DFT (r2SCAN) gives InAl2P2As (space group Imm2, no. 44) a mean atomic volume of 22.8 Å³/atom.
revPBE0 gives tungsten molybdenum oxide (WMoO6) (space group R3m, no. 160) (at 8 GPa) a calculated E_g of 4.12 eV.
DFT (r2SCAN) predicts that A15 Nb3Sb (at 8 GPa) has a bulk modulus B_0 of 215 GPa.
DFT-PBEsol gives Y2O2ClBr (space group P4mm, no. 99) (remark: without LO-TO splitting) a highest optical phonon frequency at Γ of 542 cm-1.
DFT (r2SCAN) gives SnGeSSe (space group R3m) (+3% biaxial strain in the (0001) plane) a unit-cell edge length a of 4.100 Å, a lattice parameter c of 20.52 Å, a density ρ of 5.042 g/cc, an average nearest-neighbor distance ⟨d_NN⟩ of 2.719 Å, a shortest center-to-vertex distance in the Ge coordination polyhedron of 2.702 Å and a longest Ge bond length in the first coordination shell of 3.053 Å.
PET-OMat-S (machine-learned potential) gives tungsten molybdenum nitride (WMo3N4) (space group Cmm2, no. 35) a mean atomic volume of 10.2 Å³/atom.
LAK gives full-Heusler VRu2Si (at 2.5 GPa) (remark: not the ground state) a mean atomic volume of 13.1 Å³/atom.
HISS predicts that SrLaAuSTe2 (space group Cmcm, no. 63) (-0.8% biaxial strain in the (001) plane) has a calculated E_g of 1.65 eV.
PET-OMat-S (machine-learned potential) gives manganese cobalt silicide (Mn3Co4Si) (space group I4/mmm, no. 139) a bulk modulus B_0 of 212 GPa.
GW (G₀W₀@HSE06) predicts that scandium indium nitride (ScIn2N3) (space group P-3m1, no. 164) (-1% biaxial strain in the (0001) plane) has a calculated E_g of 2.32 eV.
DFT-PBEsol predicts that yttrium copper manganese germanide (YCuMnGe2) (space group I-4m2, no. 119) (+1.5% uniaxial strain along [110], other dimensions held) has a lowest Γ-point phonon frequency excluding acoustic modes (imaginary reported as negative) of 100.8 cm-1.
hybrid DFT (HSE06) gives SnGe8Si3 (space group Pmm2) a formation enthalpy of 0.04 eV/atom.
DFT-PBEsol gives indium aluminum gallium nitride (In2AlGa3N6) (space group P1, no. 1) a lowest Γ-point phonon frequency excluding acoustic modes (imaginary reported as negative) of 105.3 cm-1.
hybrid DFT (HSE06) predicts that scheelite-type yttrium orthoarsenate (space group I41/a, no. 88) has a lowest Γ-point phonon frequency excluding acoustic modes (imaginary reported as negative) of 156.4 cm-1.
DFT-PBEsol predicts that GeSi9C2 (space group Pmm2, no. 25) (+0.8% uniaxial strain along [100]) has a lowest Γ-point phonon frequency excluding acoustic modes (imaginary reported as negative) of 78.79 cm-1.
SCAN+rVV10 gives lithium lanthanum telluride (LiLaTe2) (space group R-3m, no. 166) a calculated E_g of 1.37 eV.